| Compound | Space group | System | Functional | Remark | Te 3d XPS chemical shift relative to the defect-free host [eV] | Initial-state Te 3d binding-energy shift with respect to the pristine crystal [eV] | ΔEB(Te 3d) due to final-state effects (vs. the pristine host) [eV] |
|---|---|---|---|---|---|---|---|
| zinc-blende CdTe | F-43m | Na on Cd's site next to a vacancy of Te, charge -1, atom: Te with 3 Cd at 2.80 Å and 1 Na at 3.04 Å, 3.0 Å from the defect | r2SCAN ΔSCF | such values missed their lab check, which had only other elements | -0.64 | -0.71 | 0.07 |